r²SCAN+rVV10 predicts that AlAuTa in #189 has a DOS near E_F (about ±0.2 eV) of 0.590 states/eV per atom.

DFT-r2SCAN predicts that HgZn₃Se₄ in #215 has a directionally averaged lattice thermal conductivity κ_L at 300 K of 3.075 W m-1 K-1 and a mean phonon thermal conductivity κ_ph at 300 K, excluding phonon-isotope scattering of 3.141 W m-1 K-1.